First-principles data

| Compound | System | Theory | Remark | Cation sublattice layer spacing L7–L8 (L1 at the positive face of the polarization P) [angstrom] |
|---|---|---|---|---|
| a free-standing (101) film of 8 cation layers cut from polar orthorhombic (Pca21) Hf0.5Zr0.5O2 | polar axis c, Hf and Zr in alternate planes, with 2 × (O replaced by 2 F) on each face per 37 Å² cell | r2SCAN+rVV10 | not checked against measurements; it may have no barrier to the lower form; only metastable | 1.742 |